PBEsol run on cubic Mn2FeGa(110) surface, 8.0-Å-thick slab (remark: doubtful) finished: mean nearest-neighbour distance = 2.393 Å, z_max − z_min of the slab's atomic positions = 6.609 Å, minimum atomic pair distance r_min = 2.338 Å
r2SCAN run on Au3Ag8(100) surface in #12, 8.7-Å-thick slab finished: mean nearest-neighbour distance = 2.834 Å, z_max − z_min of the slab's atomic positions = 8.177 Å, minimum atomic pair distance r_min = 2.772 Å